- TiP-type HfP [P6$_3$/mmc, No. 194]: DFT (PBEsol) (remark: without LO-TO splitting) highest zone-center phonon 392 cm-1